First-principles data

orthorhombic Ge$_{3}$H$_{2}$Y$_{3}$ (Cmcm)
functional: r2SCAN+rVV10, from the Fermi surface
mean plasma frequency: 2.56 eV